First-principles data

α-quartz SiO2 (space group P3221), Ge on Si's site next to N on O's site, charge +1, spin 1, about C1 symmetry by HSE (remark: such values missed their lab check; not corrected for spin contamination) => electron spin dipole-dipole part of the fine-structure parameter D 51158 MHz, absolute value of the rhombic ZFS parameter E (spin-spin part) 293 MHz
C (space group Fd-3m), vacancy of C, charge -2, spin 1, about C3v symmetry by PBEsol on HSE06 geometries (remark: such values missed their lab check; not a gapped ground state in this method; not corrected for spin contamination) => electron spin dipole-dipole part of the fine-structure parameter D 1373 MHz, absolute value of the rhombic ZFS parameter E (spin-spin part) 0.00 MHz
zinc-blende carborundum, N–vacancy complex (N_C–v_Si), 3C host, spin-3/2 center in the 0 charge state, symmetry close to C_3v by DD-PBE0 on HSE06 geometries (remark: such values missed their lab check; a state with opposed spins is lower; not HSE06's ground state; not corrected for spin contamination) => electron spin dipole-dipole part of the fine-structure parameter D 1269 MHz, absolute value of the rhombic ZFS parameter E (spin-spin part) 0.00 MHz
BN (space group F-43m), interstitial N, charge +1, spin 1, about D2d symmetry by DD-PBE0 on HSE06 geometries (remark: such values missed their lab check; not corrected for spin contamination) => electron spin dipole-dipole part of the fine-structure parameter D 7758 MHz, absolute value of the rhombic ZFS parameter E (spin-spin part) 0.00 MHz